Simulation summary

amorphous gallium zinc oxide with an atomic Ga:Zn ratio of 5:1, O atom (bonded to 2 Ga and 1 Zn at 1.84 to 1.99 Å), pristine structure from quench run 7 by LAK on r2SCAN geometries (remark: such values missed their lab check; a learned potential made the glass) => C_Q(¹⁷O) 4.59 MHz
amorphous 10:1:1 indium-gallium-zinc oxide, Zn atom (bonded to 3 O; to 4 O without the defect; 2.74 Å from the defect) at an O vacancy holding one H (charge +1; as H on metal; the missing O was bonded to 3 In and 1 Zn; nearest metals In at 2.2 Å, In at 2.3 Å, Zn at 2.7 Å, In at 2.7 Å and Zn at 3.6 Å) by LAK on r2SCAN geometries (remark: such values missed their lab check; a learned potential made the glass) => QCC C_Q for Zn-67 49.3 MHz
one HCl molecule on a freestanding single h-BN layer with a 10-atom fused double-ring pore whose 8 rim atoms are each mono-H-terminated, the relaxed defect's two sides differ, and one is called the upper, in its physisorption well on the upper side on the way in by r2SCAN+rVV10 => height of its centre of mass above the sheet's mid-plane 2.55 Å, lateral offset d∥ of the centre of mass relative to the defect centre 1.91 Å, angle between the line from the molecule's Cl to its H and the normal that points away from the sheet 142 degrees, Bader charge of the molecule -0.05 e, shortest H(molecule)–N(sheet) distance 2.01 Å, Cl-H bond length in the molecule 1.302 Å
hydroxylated (001)-oriented monoclinic ZrO2 surface with 7.5 × 10¹⁴ bridging OH/cm², gain peak (mostly the bend of OH bonded to two Zr) in the infrared difference spectrum (after less before, reacting groups only, field normal to the surface, 20 cm-1 line width) of the step O-H* + SiMe3(NMe2) → O-SiMe3* + HNMe2, 1.1 nm² surface cell by r2SCAN+rVV10 (remark: not checked against measurements; the product may have lower forms) => increase in infrared intensity per cell (equivalent single line of the same height) 3.3 km/mol
zinc blende AlN with Ga on 12.5% of the cation sites and La on 12.5% of the cation sites, stress-free, one quasi-random Al36Ga6La6N48 cell by LDA (remark: not checked against measurements) => relative energy (wurtzite phase = 0) 28.2 meV per formula unit
GaP, Cr-on-Ga substitution, defect charge -1, spin moment 4 μB, concentration 1·10²⁰ cm⁻³, neglecting scattering by free electrons and holes by PBEsol (partly with r2SCAN force constants) + T-matrix and Boltzmann transport (remark: the same calculation in r2SCAN missed its lab check on dopants that give free carriers; the defect's scattering is probably a little low; leaves out scattering by the defect's spin or reorientation; rough, as its electronic state depends on the k-points; sensitive to a small gap between the defect's levels) => average defect scattering rate of 0.5 THz phonons from the force-constant difference alone 3.6 ns⁻¹, average defect scattering rate of 1 THz phonons from the force-constant difference alone 470 ns⁻¹, average defect scattering rate of 1.5 THz phonons from the force-constant difference alone 110 ns⁻¹, average defect scattering rate of 2 THz phonons from the force-constant difference alone 110 ns⁻¹, average defect scattering rate of 3 THz phonons from the force-constant difference alone 64 ns⁻¹
monoclinic HfO2, La-on-Hf substitution neighboring a Zr-on-Hf substitution, charge +2, spin 3/2, about C1 symmetry, nucleus: O with 3 Hf at 2.13 to 2.28 Å and 1 O at 2.37 Å, with the most spin by DD-PBE0 on HSE06 geometries => Fermi contact hyperfine coupling a_iso of ¹⁷O -14.1 MHz, anisotropic ¹⁷O hyperfine coupling constant b (A∥ = a + 2b) -39.5 MHz, ¹⁷O quadrupole coupling constant -13.8 MHz, net spin within the atom's Voronoi cell 0.790 electrons
gaseous AlCl(SH), name: chloro(sulfanyl)aluminium by G0W0@ωB97X-D3(BJ)//ωB97X-D3(BJ) (remark: not checked against measurements) => binding energy of occupied level 7, counted from the highest, with levels of like energy grouped 14.1 eV, binding energy of occupied level 8, counted from the highest, with levels of like energy grouped 14.9 eV, binding energy of occupied level 9, counted from the highest, with levels of like energy grouped 15.1 eV, binding energy of occupied level 10, counted from the highest, with levels of like energy grouped 22.6 eV, binding energy of occupied level 11, counted from the highest, with levels of like energy grouped 25.0 eV
β-Ga2O3, Zr-on-Ga substitution neighboring interstitial H, energetically preferred configuration in each charge state by r²SCAN (remark: the pair may not be bound; not checked against measurements) => (0/2+) defect level above the top of the valence band 2.86 eV, ∂(ε(+2/0) − E_VBM)/∂P 3 meV/GPa, pressure dependence of the (+2/0) level depth below EC, d(EC − ET)/dP 42 meV/GPa
LaAlO3 in the amorphous state, reaction La-O + H2 → La-H + H-O of one molecule with one La-O bond, at a representative 2.5 Å La–O bond, with the attacked La coordinated by 8 O, and the leaving O by 1 Al and 3 La at 92°, 98° and 104° to that bond by PBE0-D3(BJ) on r2SCAN+rVV10 geometries (remark: barely checked against measurements; a learned potential made the glass; other bonds change too; probably about 0.2 eV too low, to judge by coupled cluster on molecules; the search is unsure in glasses with a metal; leaves out any barrier to the bond's final parting; includes a lasting rearrangement of the glass) => saddle-point energy (isolated molecule + pristine glass taken as zero) 1.75 eV
exchange reaction ScBr3(g) + SiH2I2(g) → ScBr2I(g) + SiH2BrI(g) by transition-state theory with Eckart tunneling on PBE0-D3(BJ)//ωB97X-D3(BJ) (remark: not checked against measurements) => log10 of the high-pressure-limit rate constant (cm³ molecule⁻¹ s⁻¹) at 100 °C -16.2, log10 of the high-pressure-limit rate constant (cm³ molecule⁻¹ s⁻¹) at 200 °C -16.0, log10 of the high-pressure-limit rate constant (cm³ molecule⁻¹ s⁻¹) at 300 °C -15.9, log10 of the high-pressure-limit rate constant (cm³ molecule⁻¹ s⁻¹) at 400 °C -15.8
(0001) face of beta-Si3N4 carrying 6.0 NH2 sites and 6.0 NH sites per nm², band of the symmetric N-H stretch of weakly hydrogen-bonded NH2 bonded to Hf and Si (2 modes per cell) at the reacting site after the step N-HfCl3* + N2H4 → N-HfCl2(NHNH2)* + HCl (earlier: HfCl4 binds at N-H and loses Cl as HCl), 1.5 nm² surface cell by GGA-PBEsol (remark: the product may have lower forms) => average bond length for the stretching mode 1.030 Å